When bis(ethylbenzene)molybdenum adsorbed on chlorinated monoclinic HfO2(-111), with 2.3 terminal Cl and 6.9 bridging Cl per nm² (1.31 nm² cell) is calculated with transition-state theory on r²SCAN+rVV10 (remark: not checked against measurements; an electron probably moves on adsorption; includes the strain of a crowded layer), the Arrhenius activation energy of molecular desorption (250 °C) is 0.82 eV, the log10 of the prefactor of molecular desorption in s⁻¹ (250 °C) is 18.0, the log10 of the rate constant of molecular desorption in s⁻¹ (150 °C) is 8.3, the log10 of the rate constant of molecular desorption in s⁻¹ (250 °C) is 10.2, the log10 of the rate constant of molecular desorption in s⁻¹ (350 °C) is 11.4 and the log10 of the rate constant of molecular desorption in s⁻¹ (450 °C) is 12.3.
We ran transition-state theory on r²SCAN+rVV10 on H2O adsorbed on a full inhibitor layer of 2,2,6,6-tetramethyl-3,5-heptanedione (enol) (bound by Hthd → C11H19O2* + ½ H2; 1.9 per nm²) on bare (0001) face of ruthenium (lateral cell area: 1.57 nm²) (remark: this method missed its lab check on layers' densities and losses; the reference surface relaxed to a lower form) and found that its Arrhenius activation energy of molecular desorption (250 °C) is 1.28 eV, its log10 of the prefactor of molecular desorption in s⁻¹ (250 °C) is 16.9, its log10 of the rate constant of molecular desorption in s⁻¹ (150 °C) is 1.7, its log10 of the rate constant of molecular desorption in s⁻¹ (250 °C) is 4.6, its log10 of the rate constant of molecular desorption in s⁻¹ (350 °C) is 6.6 and its log10 of the rate constant of molecular desorption in s⁻¹ (450 °C) is 8.0.
When ZrCl4 adsorbed on a full inhibitor layer of aniline (bound by aniline → C6H6N* + ½ H2; 2.7 per nm²) on bare (110) face of tungsten (lateral cell area: 1.48 nm²) is calculated with transition-state theory on r²SCAN+rVV10 (remark: not checked against measurements; with estimated vibrations), the Arrhenius activation energy of molecular desorption (250 °C) is 0.70 eV, the log10 of the prefactor of molecular desorption in s⁻¹ (250 °C) is 17.7, the log10 of the rate constant of molecular desorption in s⁻¹ (150 °C) is 9.3, the log10 of the rate constant of molecular desorption in s⁻¹ (250 °C) is 11.0 and the log10 of the rate constant of molecular desorption in s⁻¹ (350 °C) is 12.0.
We ran transition-state theory on r²SCAN+rVV10 on tricarbonyl(trimethylenemethane)ruthenium adsorbed on a full inhibitor layer of butanethiol (bound by BuSH → C4H9S* + H*; 0.7 per nm²) on dehydrated a-SiO2 (1.4 free OH nm⁻², strained and exposed Si) (lateral cell area: 1.45 nm²) (remark: not checked against measurements; one patch of a glass that a learned potential made; the slab has a lower form; with estimated vibrations) and found that its Arrhenius activation energy of molecular desorption (250 °C) is 0.65 eV, its log10 of the prefactor of molecular desorption in s⁻¹ (250 °C) is 17.6, its log10 of the rate constant of molecular desorption in s⁻¹ (150 °C) is 9.8, its log10 of the rate constant of molecular desorption in s⁻¹ (250 °C) is 11.3 and its log10 of the rate constant of molecular desorption in s⁻¹ (350 °C) is 12.3.
We ran transition-state theory on optB88-vdW//r²SCAN+rVV10 on tricarbonyl(trimethylenemethane)ruthenium adsorbed on amorphous Al2O3 with no terminating surface groups (lateral cell area: 1.11 nm²) (remark: not checked against measurements; one patch of a glass that a learned potential made; the adsorbed molecule has a nearly broken bond) and found that its Arrhenius activation energy of molecular desorption (250 °C) is 1.33 eV, its log10 of the rate constant of molecular desorption in s⁻¹ (150 °C) is 2.3, its log10 of the rate constant of molecular desorption in s⁻¹ (250 °C) is 5.3, its log10 of the rate constant of molecular desorption in s⁻¹ (350 °C) is 7.4 and its log10 of the rate constant of molecular desorption in s⁻¹ (450 °C) is 8.8.
We ran transition-state theory on r²SCAN+rVV10 on tricarbonyl(trimethylenemethane)ruthenium adsorbed on a full inhibitor layer of iodoethane (bound by EtI → C2H5* + I*; 1.7 per nm²), less one molecule per cell, on pristine TiN(100) (lateral cell area: 1.78 nm²) (remark: not checked against measurements; a better pose may have been missed; its electronic state is in doubt; with estimated vibrations) and found that its Arrhenius activation energy of molecular desorption (250 °C) is 1.17 eV, its log10 of the prefactor of molecular desorption in s⁻¹ (250 °C) is 19.3, its log10 of the rate constant of molecular desorption in s⁻¹ (150 °C) is 5.4, its log10 of the rate constant of molecular desorption in s⁻¹ (250 °C) is 8.1 and its log10 of the rate constant of molecular desorption in s⁻¹ (350 °C) is 9.9.
When HfCl4 adsorbed on a full inhibitor layer of 1-hexene (bound by BuCHCH2 → C6H11* + ½ H2; 2.7 per nm²), less one molecule per cell, on bare (111) face of copper (lateral cell area: 1.48 nm²) is calculated with transition-state theory on rev-vdW-DF2//r²SCAN+rVV10 (remark: not checked against measurements; the inhibitors move aside, over an unknown barrier; with estimated vibrations), the Arrhenius activation energy of molecular desorption (250 °C) is 1.10 eV, the log10 of the rate constant of molecular desorption in s⁻¹ (150 °C) is 3.7, the log10 of the rate constant of molecular desorption in s⁻¹ (250 °C) is 6.2 and the log10 of the rate constant of molecular desorption in s⁻¹ (350 °C) is 7.9.